slab of Si(110) whose top-layer atoms are each capped with one H, etch step (*Si)(*SiH)Si(OH)2 + H2O(g) + H2O(g) → (*SiH)Si(OH)3 + *SiH + H2O(g) (H2O breaking the Si-Si back bond, with a second H2O as the proton's relay; once the site has reacted with 1 H2O), 1.25 nm² slab model
functional: r2SCAN+rVV10
post-reaction outward dipole of the simulation cell minus that of the pre-reaction surface (any gas-phase product excluded): 0.05 e Å

slab of Ge(110) whose top-layer atoms are each capped with one H, etch step Cl2(g) → Cl (on a further Ge) + Cl (on the site's own Ge), with the surface's Ge-Ge and Ge-Ge parted, and Ge-H formed (the first reaction of Cl2 near the Ge-Ge chain bond of (*Ge)(*GeH)2GeH), 1.36 nm² slab model
functional: r2SCAN+rVV10
change in outward dipole moment per cell from the initial surface to the transition state: -1.22 e Å
Hirshfeld partial charge on the reacting germanium in the transition state: 0.09 e
outward dipole moment of the cell with the products adsorbed, relative to the unreacted surface: -0.44 e Å

α-cristobalite SiO2(101) with a single-silanol surface concentration of 4.9 × 10¹⁴ cm⁻², reaction O-SiH2(NMe2)* + NH3 → O-SiH2(NH2)* + HNMe2 (co-reactant's ligand exchange; following O-H* + SiH2(NMe2)2 → O-SiH2(NMe2)* + HNMe2; the grafted Si is bonded to one O of the surface), lateral cell size 1.63 nm²
functional: r2SCAN+rVV10
post-step minus pre-step surface dipole moment per cell (outward positive, any released gas excluded): -0.13 e Å

β-Si3N4(0001) surface with 6.0 NH2/nm² and 6.0 NH/nm², reaction N-WF3(NH2)2* + NH3 → N-WF2(NH2)3* + HF (co-reactant's ligand exchange; following N-H* + WF6 → N-WF5* + HF and then N-WF5* + NH3 → N-WF4(NH2)* + HF and then N-WF4(NH2)* + NH3 → N-WF3(NH2)2* + HF; the grafted W is bonded to one N of the surface; one surface proton has also moved), lateral cell size 1.50 nm²
functional: r2SCAN+rVV10
post-step minus pre-step surface dipole moment per cell (outward positive, any released gas excluded): -0.09 e Å